## Zr2NbIn, (110) surface slab, about 12 Å thick, with Pb for the outermost In
HSE06 results
theoretical energy gap: 0.0 eV

## CuCd2GaS4 in No. 8, neutral Cd-on-Ga antisite, 32-atom cell, from the pure elements
LDA results
remark: doubtful: it includes the strain energy of another functional's geometry
formation energy: 0.4 eV

## (100) TiRhPtAu surface in No. 119, 7.9 Å film
PET-MAD-S 1.6 (machine-learned potential) results
surface energy: 2.1 J m-2

## TaVO5 in No. 26, neutral O vacancy (site 2 of 5), 28-atom cell, from the pure elements
r2SCAN results
formation energy: 5.3 eV

## ordered In0.125Ga0.25Al0.625As in No. 8
HSE06 results
theoretical max. energy gap near EF: 1.796 eV
theoretical HOMO-LUMO gap: 1.796 eV

## Sc4PS4 in I4/m
MACE-MPA-0 (machine-learned potential) results
G_Hill: 52.60 GPa
Young's modulus (Voigt–Reuss–Hill average): 125.1 GPa
single-crystal elastic constant C11: 151.1 GPa
single-crystal elastic constant C12: 16.21 GPa
single-crystal elastic constant C13: 21.08 GPa
single-crystal elastic constant C33: 189.0 GPa

## Zn3Cd2S4Se in P1
BEEF-vdW results
remark: doubtful: it includes the strain energy of another functional's geometry
ΔEf: -0.8 eV atom⁻¹

## La4PtNiPd2 in Pmm2
HSE06 results
ΔEf: -0.9 eV atom⁻¹

## Sc4Co3RuC8 in No. 121
r²SCAN+rVV10 results
volume: 10 Å³ per atom

## TiMo3 in Cmmm, (010) surface, 11.2 Å film
HSE06 results
E_vac − EF: 4.6 eV

## In2GaAs3 in C2221, (110) surface, 11.3 Å film
HSEsol results
VBM depth below vacuum: 5.0 eV

## AgZnCdAlS4 in No. 82
PET-OMat-S (machine-learned potential) results
volume: 22 Å³ per atom

## Cu4MnNiGe2S8 in No. 38
optPBE-vdW results
net spin moment: 0.3 μB per atom

## MgGaAlS3Se in P1
r2SCAN results
electron effective mass: 0.31 m0

## La2PdZn4Ga3 in No. 115, neutral Pd-on-Zn antisite (site 3 of 3), 30-atom cell, from the pure elements
r2SCAN results
formation energy: -0.3 eV

## Ta2NbCN2 in No. 8, neutral C vacancy (next to 6 Ta), 36-atom cell, from the pure elements
PET-OMAD-S (machine-learned potential) results
formation energy: 2.1 eV